DFT results

monoclinic hafnium oxide (P21/c), defect pair of the hydrogen interstitial and a substitutional calcium impurity at the hafnium site, N↑ − N↓ equivalent to 1 μB at q = 0 and 0 μB at q = -1
functional: r²SCAN + one-dimensional multiphonon theory with HSE06 coupling
remark: one charge is never the lowest (negative U); the host also self-traps holes; from an extrapolated curve; such values missed their lab check badly, and real capture can be far faster
direct multiphonon capture cross-section at 300 K (hole capture at charge -1): 1.4e-15 cm²

Ru(0001), with a quarter layer of O in hcp hollows (2×2), band of the symmetric Ru-O stretch of O bonded to In and three Ru (mixed with the O-In stretch of In bonded to two C and O; one mode per cell) at the reacting site after the step InMe3 → InMe2* + Me*, 1.0 nm² cell
functional: rev-vdW-DF2
remark: such values missed their lab check in r2SCAN+rVV10; the product may have lower forms
harmonic wavenumber: 540 cm-1